Calculated properties

Compound	Space group	Method	CBM spin splitting (G0W0+SOC, HSE06 starting point) [eV]	SOC-corrected G₀W₀ bandgap (HSE06 starting point) [eV]	E(lowest empty d) − E_CBM (G₀W₀/HSE06 + SOC) [eV]
FeCrO3	R-3	spin-polarised G0W0@HSE06 (with PBE+U's spin-orbit coupling added)	2.12	3.11	0.00
perovskite rubidium trifluoromanganate	-	spin-polarised G0W0@HSE06 (with PBE+U's spin-orbit coupling added)	0.00	7.83	2.60
Co3F8	Cmmm	spin-polarised G0W0@HSE06 (with PBE+U's spin-orbit coupling added)	3.38	3.68	0.00
CoF2	P42/mnm	spin-polarised G0W0@HSE06 (with PBE+U's spin-orbit coupling added)	0.00	6.99	0.82